Simulation summary

Crystal & Symmetry & Method & Incompressibility [GPa] \\
\hline
tetragonal AlAu$_{2}$GaZr$_{2}$ & P$\bar{4}$m2 & HSE06 & 129 \\
AlSiS3 & P-31m & rev-vdW-DF2 & 41 \\